1. AuSn2Sb3 (Cm): GGA-PBEsol electronic DOS in a window of about ±0.4 eV centered on the Fermi energy 0.278 states/eV per atom
2. Mo8Ru (I4/mmm): r²SCAN compression modulus 274 GPa
3. InBiSe2 (P4/mmm): r²SCAN (remark: doubtful) electronic DOS in a window of about ±0.2 eV centered on the Fermi energy 0.422 states/eV per atom, average Fermi velocity 5.025 10⁵ m/s
4. CoPdNi5 (Imm2): r²SCAN electronic DOS in a window of about ±0.2 eV centered on the Fermi energy 1.071 states/eV per atom, spin polarisation of the electronic states near the Fermi level -74.83 %, largest single-site spin moment (m_max) 2.024 μB